formula; case; functional; remark; quadrupole coupling C_Q of ⁶⁷Zn [MHz]; field-gradient asymmetry η
amorphous InGaZnO₄ quenched at 270 K/ps; "Zn atom (bonded to 4 O; 3.58 Å from the defect) at an O vacancy (charge 0; the missing O was bonded to 1 In and 2 Zn; nearest metals Zn at 1.7 Å, Zn at 1.7 Å, In at 2.5 Å, Ga at 3.6 Å and Zn at 3.6 Å)"; r2SCAN; "such values missed their lab check; a learned potential made the glass"; 24.0; 0.50